Computed values

LiErS2 (R-3m), element: Li
functional: r2SCAN, harmonic
1D u_rms(Li) at 298 K (r2SCAN): 0.187 Å

Li2MgSi (P-43m), element: Li
functional: r2SCAN, harmonic
1D u_rms(Li) at 298 K (r2SCAN): 0.153 Å